Simulation summary

Within DFT (PBEsol), the band of the Hf-N stretch of NH bonded to Hf and N (mixed with the motion of the slab's own bonds; one mode per cell) at the reacting site after the step O-HfCl3* + Me2NNH2 → O-HfCl2(NHNMe2)* + HCl (earlier: HfCl4 binds at O-H and loses Cl as HCl) on α-cristobalite SiO2(101) with 4.9 single silanols per nm² (1.6 nm² cell) (remark: not checked against measurements; the product may have lower forms; less sure, as it couples to atoms that were held; rough, from few k-points) is found to have an in-plane infrared intensity I_x + I_y per cell of 44 km/mol.